According to r²SCAN, Sr2BaCa3N2Sb2 (space group Fmmm) has an average distance between Ba and its 2 nearest neighbours of 2.711 angstrom.

According to r2SCAN0, an Ir-for-Pt substitution (IrPt) in orthorhombic BiInPt2Ti2 (space group Fdd2, #43) (1 out of 8) (remark: doubtful: the k-mesh, or the interpolation on it, may be too coarse) has a theoretical largest energy gap near the Fermi level of 1.199 eV.